When Cl6 P1 (No. 87) is calculated with r²SCAN+D4, the formation energy from the elements is -0.60 eV/atom.
We ran r²SCAN+rVV10 on Cr2 O8 Pb1 Rb2 (No. 166) and found that its formation energy from the elements is -2.02 eV/atom.
We ran r²SCAN on As4 Li4 Mn4 Ni1 (No. 99) and found that its formation energy from the elements is -0.56 eV/atom.
Experiment gives Cl3 Rb1 Ti1 (phase not stated) a formation enthalpy of -2.139 eV/atom. When Cl3 Rb1 Ti1 (No. 63) is calculated with r²SCAN+rVV10, the formation energy from the elements is -2.09 eV/atom.
We ran r²SCAN on Cu4 K1 Na1 Te4 (No. 194) and found that its formation energy from the elements is -0.43 eV/atom.
We ran r²SCAN on Bi1 Cs2 In1 (No. 76) and found that its formation energy from the elements is -0.42 eV/atom.
When YNiGa3Ge (I4mm) is calculated with r²SCAN, the formation energy from the elements is -0.53 eV/atom.
When Mn3W2Cl12 (C2/m) is calculated with r²SCAN+U+rVV10, the formation energy from the elements is -1.34 eV/atom.
When (SCl2)(POCl3) (P21/m) is calculated with r²SCAN+rVV10, the formation energy from the elements is -0.87 eV/atom.
We ran r²SCAN on B4 Mn1 Y1 (No. 55) and found that its formation energy from the elements is -0.66 eV/atom.
When Bi1 Ce2 Ga1 In4 (No. 139) is calculated with r²SCAN, the formation energy from the elements is -0.53 eV/atom.
When Nb1 Rb3 Se4 (No. 217) is calculated with GGA-PBE, the formation energy from the elements is -1.10 eV/atom.